Computed values

crystal & symmetry & case & method & remark & result \\
\hline
AgCNSe & Pnnm & - & PBEsol & - & hole effective mass (harmonic mean over directions) 0.593 m₀; median optical transition energy 5.514 eV \\
Nb8Ni3Au & C2/m & - & HISS+SOC & - & near-Fermi-level density of states (DOS, window half-width ≈ 0.4 eV) 0.555 states/eV per atom \\
Co4Pt & I4/m & parallel spins & vdW-DF-cx & - & cell volume per atom 11.5 Å³ per atom \\
In5Ga3P8 & C2/m & - & HISS & doubtful & near-Fermi-level density of states (DOS, window half-width ≈ 0.4 eV) 0.358 states/eV per atom \\
ZrCr2AlC2 & P6_3/mmc & fixed TiCr2AlC2 cell & AM05 & - & near-Fermi-level density of states (DOS, window half-width ≈ 0.4 eV) 0.800 states/eV per atom \\
Ti4Mn3Fe & I4/mmm & I4/mmm ordering, 42% unlike pairs & SCAN & doubtful: it includes the strain energy of another functional's geometry & ΔE relative to the P4/mmm configuration -1.630 meV atom⁻¹ \\
K3BAs2 & C2/c & - & HSE12 & - & computed bandgap 2.21 eV \\
CHN & I4mm & at 4 GPa & rVV10 & - & lowest optical phonon frequency at Γ (imaginary shown as negative) 292.0 cm⁻¹ \\